Computed values

HSE06+D3 run on C₁₆H₁₀HgN₄S₄ in C2, -2.4% equibiaxial strain in (001) finished: calculated band gap Eg = 3.49 eV
SevenNet-0 (machine-learned potential) run on KTlI2 in R-3m finished: elastic stiffness c44 = 7.22 GPa, Voigt-Reuss-Hill Poisson ratio ν_VRH = 0.386, longitudinal wave velocity of the polycrystalline aggregate = 1.899 km s⁻¹, vt (polycrystal) = 0.819 km s⁻¹, elastic Debye temperature θD = 76.66 K
r²SCAN+rVV10 run on HfPt2Se5Te in P3m1, -1.5% biaxial strain in the (0001) plane finished: ΔE vs. the undeformed cell = 5.275 meV/atom, half-trace of the in-plane stress tensor (compression negative) = -2.337 GPa
PBEsol run on Cd2SeTe in P4/nmm finished: mean atomic volume = 24.6 Å³/atom
PBEsol run on Co2AuSn in P4/mmm, +2% biaxial strain in the (100) plane, other dimensions held finished: calculated band gap Eg = 0.00 eV
r²SCAN run on V2Co in I4/mcm, on the lattice of Nb2Co finished: electronic DOS in a window of about ±0.2 eV centered on the Fermi energy = 1.488 states/eV per atom
PET-MAD-S 1.6 (machine-learned potential) run on Pb₄Ge₇C₅ in Pm, external pressure of 5 GPa finished: mean atomic volume = 18.2 Å³/atom
HISS run on NiLaO₆I in P312 finished: calculated band gap Eg = 5.37 eV